gallium nitride GaN | HSE06 hybrid DFT | interatomic separation r(N-Ga) for the 3 Ga atoms closest to N: 1.94 Å | N–Ga stretching force constant for the 3 nearest Ga neighbors: 8.1 eV/Å² | N–Ga distance (4th nearest Ga atom): 1.95 Å | N–Ga stretching force constant for the 4th nearest Ga atom: 7.6 eV/Å²
β-Ga2O3 (C2/m), N on O's site, threefold (two tetrahedral Ga neighbors) O site, charge -1 | HSE06 hybrid DFT | interatomic separation r(N-Ga) for the 2 Ga atoms closest to N: 1.80 Å | N–Ga stretching force constant for the 2 nearest Ga neighbors: 18.8 eV/Å² | 3rd shortest N–Ga interatomic distance: 1.85 Å | N–Ga stretching force constant for the 3rd nearest Ga atom: 14.9 eV/Å²
ZnInGaO4 (R3m), N on O's site, ordered model, (3 Ga + 1 Zn)-coordinated O site, neutral, 1 unpaired electron | HSE06 hybrid DFT | interatomic separation r(N-Ga) for the 3 Ga atoms closest to N: 1.93 Å | N–Ga stretching force constant for the 3 nearest Ga neighbors: 9.7 eV/Å² | d(N–Zn) to the closest Zn atom: 2.57 Å | spring constant for stretching between nitrogen and the closest zinc atom: -0.6 eV/Å²